Calculated properties

Cr2Ir3Cu (P4/mmm) by SevenNet-0 (machine-learned potential) => stiffness matrix element C44 92.16 GPa, Hill-averaged Poisson ratio 0.388, longitudinal sound speed in the polycrystalline material 4.484 km s⁻¹, shear sound speed (polycrystalline) 1.921 km s⁻¹, ΘD (elastic) 272.1 K
Co3Si (Pm-3m), spins alternating (111) planes by optB86b-vdW => magnetization M 0.00 μB per atom